Calculated properties

Q: What does SevenNet-l3i5 (machine-learned potential) give for SnGe<sub>2</sub>Se<sub>2</sub>Te (P-3m1)?
A: The lowest optical phonon frequency at Γ (imaginary shown as negative) is -75.77 1/cm.

Q: What does PET-OMat-S (machine-learned potential) give for Zn2AsBr (R3m) (+0.75% shear strain between [0001] and [1-100]) (remark: doubtful: it relaxed to a cell whose proportions differ from the given one's by over 8%)?
A: The lowest optical phonon frequency at Γ (imaginary shown as negative) is 38.13 1/cm.

Task: estimate the PBEsol+SOC result for CaB6 (Pm-3m) (remark: doubtful: differences from other cells or methods may come from unequal k-meshes, smearings or other settings).
Answer: lowest optical phonon frequency at Γ (imaginary shown as negative) 120.5 1/cm

Task: estimate the EAM (force field) result for Ni<sub>2</sub>Pt<sub>3</sub>Fe<sub>5</sub> (P4/mmm).
Answer: lowest optical phonon frequency at Γ (imaginary shown as negative) 48.81 1/cm

Task: estimate the rev-vdW-DF2 result for 2H-molybdenum ditelluride (P6<sub>3</sub>/mmc) (biaxial ε<sub>∥</sub> = -1%, (0001) plane).
Answer: lowest optical phonon frequency at Γ (imaginary shown as negative) 24.69 1/cm

Q: What does MACE-MPA-0 (machine-learned potential) give for MgHgZn2O4 (Pm)?
A: The lowest optical phonon frequency at Γ (imaginary shown as negative) is 36.68 1/cm.

Task: estimate the PET-OMat-S (machine-learned potential) result for an atomically thin sheet of tantalum diselenide (biaxial in-plane strain ε = +2%).
Answer: lowest optical phonon frequency at Γ (imaginary shown as negative) 129.3 1/cm

Q: What does RPBE give for ordered Mg<sub>0.75</sub>Zn<sub>0.25</sub>S (Pm-3m) (biaxial ε<sub>∥</sub> = -2.25%, (001) plane) (remark: doubtful)?
A: The lowest optical phonon frequency at Γ (imaginary shown as negative) is -73.22 1/cm.

Task: estimate the PW91 result for vanadium(II) fluoride (P4<sub>2</sub>/mnm).
Answer: lowest optical phonon frequency at Γ (imaginary shown as negative) 14.59 1/cm

Q: What does PET-OMat-S (machine-learned potential) give for rock-salt TaC (Fm-3m) (-1% biaxial strain in the (001) plane)?
A: The lowest optical phonon frequency at Γ (imaginary shown as negative) is 502.8 1/cm.

Q: What does revPBE give for PbGeCSi (R3m)?
A: The lowest optical phonon frequency at Γ (imaginary shown as negative) is 36.77 1/cm.

Q: What does PBEsol give for LuLaCO (R3m) (under uniaxial strain of -3% in the [0001] direction)?
A: The lowest optical phonon frequency at Γ (imaginary shown as negative) is -151.7 1/cm.